Calculated properties

Q: What does DFT-r2SCAN give for KEr(SO4)2 [P21/c] (at 300 K)?
A: The lattice thermal conductivity κ_L of an individual 100 nm crystallite along the a axis is 1.2 W/(m·K) and the grain-interior phonon thermal conductivity parallel to c at 100 nm grain size is 0.94 W/(m·K).

Q: What does DFT-r2SCAN give for α-LiSiON (remark: signs depend on the cell's orientation)?
A: The Pockels coefficient r13 is -0.22 pm/V and the Pockels coefficient r51 is 0.16 pm/V.

Task: estimate the DFT-r2SCAN result for SrIrPtGa2 [P4/nmm].
Answer: main component V_zz of the EFG tensor at Ir -12.9 ×10²¹ V/m² and quadrupole asymmetry parameter for iridium 0.00

Q: What does DFT-r2SCAN give for a defect pair of lanthanum-site calcium and a vacancy on the aluminum sublattice in rhombohedral LaAlO3 (remark: the host may rearrange around Ca_La–v_Al(0); a level of Ca_La–v_Al may be missing)?
A: The metastable acceptor level (0/−1) above E_v is 0.62 eV.

Q: What does r2SCAN + SOC give for monoclinic CsAg3Se2 [C2/m] (remark: The undoped crystal's own electrons and holes change the coefficient by 10 μV/K or more up to 10¹⁸ per cm³ at 600 K and up to 10¹⁹ at 900 K, and the second set's often at heavier doping and lower temperature too. Those values hang on the gap, and on giving electrons and holes the same relaxation time. r2SCAN usually makes a gap too narrow. HSE06 gives these bands a gap of 0.94 eV)?
A: The S_undoped(300 K) with DOS scattering is -819 uV/K, the S_undoped(600 K) with DOS scattering is -410 uV/K and the S_undoped(900 K) with DOS scattering is -274 uV/K.

Q: What does r2SCAN with HSE06 band edges give for copper-site iron in tetragonal CaCu2O4 [I4_1/a] (at the chemical potentials of the host's decomposition phases)?
A: The defect formation energy at mid-gap is -0.08 eV.

Q: What does DFT-HSE06 give for trigonal K3Na2AlF9 [P-3m1]?
A: The magnitude of the largest F magnetic moment within atomic spheres is 0.35 μ_B.

Task: estimate the DFT-r2SCAN result for monoclinic Ti2Ni2IrPtGa2 [Pm].
Answer: bare plasma frequency ω_pl 3.17 eV, rms Fermi velocity ⟨v_F²⟩^(1/2) 2.95 ×10⁵ m/s, ρλ 15.5 ×10⁻¹⁶ Ω m², lowest plasma frequency ω_p 2.28 eV, maximum plasma frequency 3.81 eV and resistivity × MFP along the best axis 11.0 ×10⁻¹⁶ Ω m²

Task: estimate the r2SCAN with HSE06 band edges result for germanium-site aluminum in orthorhombic Li4GeO4 [Cmcm] (at the defect's most favorable μ limit) (remark: further charges may be stable).
Answer: defect formation energy at mid-gap 0.22 eV

Q: What does r2SCAN+rVV10 give for orthorhombic KHg(CN)2Cl·H2O [Pnma]?
A: The main component V_zz of the EFG tensor at Hg is -86.5 ×10²¹ V/m² and the quadrupole asymmetry parameter for mercury is 0.06.

Task: estimate the DFT-r2SCAN result for tetragonal Zr4CoAu [P4/mcc].
Answer: main component V_zz of the EFG tensor at Au -1.89 ×10²¹ V/m², quadrupole asymmetry parameter for gold 0.00, magnitude of the Au quadrupole coupling constant 25.1 MHz and highest Au NQR frequency 12.5 MHz

Q: What does r2SCAN with HSE06 band edges give for a copper self-interstitial in sulvanite Cu3VS4 (at the defect's most favorable μ limit)?
A: The formation energy E_f of the defect with charge -1 for a Fermi level at the top of the valence band is 2.94 eV.

Q: What does DFT-r2SCAN give for the 197Au nuclear gamma resonance (NGR) spectrum of tetragonal Ti3Au4Sn4 [I-42m]?
A: The quadrupole splitting ΔE_Q of Au is 0.50 mm/s, the main component V_zz of the EFG tensor at Au is 4.71 ×10²¹ V/m² and the quadrupole asymmetry parameter for gold is 0.12.

Q: What does DFT-r2SCAN give for hexagonal MgPdAu [P6_3/mmc]?
A: The main component V_zz of the EFG tensor at Au is 13.0 ×10²¹ V/m², the quadrupole asymmetry parameter for gold is 0.00, the magnitude of the Au quadrupole coupling constant is 173 MHz and the highest Au NQR frequency is 86.3 MHz.

Q: What does r2SCAN + SOC give for tetragonal Sr2Mn3As2O2 [I4/mmm]?
A: The anisotropy constant K is 0.23 MJ/m³ and the MCA energy is 0.078 meV per magnetic atom.

Task: estimate the r2SCAN + SOC result for rhombohedral K4ZnAs2 [R-3m] (remark: The undoped crystal's own electrons and holes change the coefficient by 10 μV/K or more up to 10¹⁸ per cm³ at 900 K, and the second set's often at heavier doping and lower temperature too. Those values hang on the gap, and on giving electrons and holes the same relaxation time. r2SCAN usually makes a gap too narrow. HSE06 gives these bands a gap of 1.41 eV).
Answer: a-axis electrical conductivity per relaxation time σ/τ of the undoped material at 600 K 0.00018 ×10¹⁸ per Ω m s and σ_c/τ (undoped, 600 K) 0.00020 ×10¹⁸ per Ω m s